DFT results

According to r²SCAN, Zr5SnP2 (#140) has a calculated E_g (with SOC) of 0.00 eV.
According to r²SCAN, Li2Sr3 (#136) has a B_0 of 13 GPa.
At the r²SCAN+rVV10 level, Na6MgBr8 (#225) shows an elastic stiffness constant C11 of 44.9 GPa, an elastic stiffness constant C12 of 9.3 GPa and an elastic stiffness constant C44 of 10.6 GPa.
At the r²SCAN level, Hf6ZrAl (#38) shows a Hf–Al nearest-neighbor distance of 3.05 Å, a shortest Hf–Hf bond length of 3.08 Å and a Hf–Zr nearest-neighbor distance of 3.10 Å.